Within DFT-r2SCAN, alpha-InI3O9 is found to have a constant-volume specific heat (Cv, 298 K) of 0.390 J/(g K). BaGeB2Se6 (P1, triclinic) was studied in DFT-r2SCAN, where its constant-volume specific heat (Cv, 298 K) equals 0.309 J/(g K). BaB2Se4 (Cc, monoclinic) was studied in r2SCAN+rVV10, where its constant-volume specific heat (Cv, 298 K) equals 0.306 J/(g K). AlAgO2 (P6_3/mmc, hexagonal) was studied in DFT-r2SCAN, where its constant-volume specific heat (Cv, 298 K) equals 0.436 J/(g K).